1. monoclinic Ca3Ba2Si4 (No. 12): DFT-r2SCAN PDOS(E_F) of barium 5d orbitals per eV per atom of Ba 0.30, PDOS(E_F) of calcium 3d orbitals per eV per atom of Ca 0.25, PDOS(E_F) of silicon 3p orbitals per eV per atom of Si 0.28
2. TlPu2F8 (C2/m): r²SCAN+U PDOS(E_F) of thallium 6s orbitals per eV per atom of Tl 0.002, PDOS(E_F) of thallium 6p orbitals per eV per atom of Tl 0.004, PDOS(E_F) of plutonium 6d orbitals per eV per atom of Pu 0.025, PDOS(E_F) of plutonium 5f orbitals per eV per atom of Pu 3.82, PDOS(E_F) of fluorine 2p orbitals per eV per atom of F 0.046
3. orthorhombic Co5Ta3 (No. 63): DFT-r2SCAN PDOS(E_F) of tantalum 5d orbitals per eV per atom of Ta 0.47, PDOS(E_F) of cobalt 3d orbitals per eV per atom of Co 0.39
4. SrIr2Zn5 (Immm): DFT-r2SCAN PDOS(E_F) of strontium 4d orbitals per eV per atom of Sr 0.47, PDOS(E_F) of iridium 5d orbitals per eV per atom of Ir 0.41, PDOS(E_F) of zinc 3d orbitals per eV per atom of Zn 0.010
5. hexagonal Al3NiZr3Si2 (No. 189): DFT-r2SCAN PDOS(E_F) of zirconium 4d orbitals per eV per atom of Zr 1.05, PDOS(E_F) of nickel 3d orbitals per eV per atom of Ni 0.69, PDOS(E_F) of aluminum 3p orbitals per eV per atom of Al 0.17, PDOS(E_F) of silicon 3p orbitals per eV per atom of Si 0.10
6. WRh5 (Cmmm): DFT-r2SCAN PDOS(E_F) of tungsten 5d orbitals per eV per atom of W 0.35, PDOS(E_F) of rhodium 4d orbitals per eV per atom of Rh 0.71
7. monoclinic Au2PtCa2 (No. 12): DFT-r2SCAN PDOS(E_F) of calcium 3d orbitals per eV per atom of Ca 0.20, PDOS(E_F) of platinum 5d orbitals per eV per atom of Pt 0.16, PDOS(E_F) of gold 5d orbitals per eV per atom of Au 0.044
8. cubic AuBa4 (No. 221): DFT-r2SCAN PDOS(E_F) of barium 5d orbitals per eV per atom of Ba 0.59, PDOS(E_F) of gold 5d orbitals per eV per atom of Au 0.023
9. tetragonal Fe4TmGe2 (No. 136): DFT-r2SCAN PDOS(E_F) of thulium 5d orbitals per eV per atom of Tm 0.35, PDOS(E_F) of iron 3d orbitals per eV per atom of Fe 0.55, PDOS(E_F) of germanium 4s orbitals per eV per atom of Ge 0.020, PDOS(E_F) of germanium 4p orbitals per eV per atom of Ge 0.31
10. monoclinic Au3Pd2Mg4 (No. 12): DFT-r2SCAN PDOS(E_F) of palladium 4d orbitals per eV per atom of Pd 0.13, PDOS(E_F) of gold 5d orbitals per eV per atom of Au 0.044
11. monoclinic Y3La2Ge4 (No. 14): DFT-r2SCAN PDOS(E_F) of lanthanum 5d orbitals per eV per atom of La 0.53, PDOS(E_F) of lanthanum 4f orbitals per eV per atom of La 0.056, PDOS(E_F) of yttrium 4d orbitals per eV per atom of Y 0.60, PDOS(E_F) of germanium 4s orbitals per eV per atom of Ge 0.016, PDOS(E_F) of germanium 4p orbitals per eV per atom of Ge 0.26
12. CuAg4Au4 (I4/mmm): DFT-r2SCAN PDOS(E_F) of copper 3d orbitals per eV per atom of Cu 0.086, PDOS(E_F) of silver 4d orbitals per eV per atom of Ag 0.049, PDOS(E_F) of gold 5d orbitals per eV per atom of Au 0.078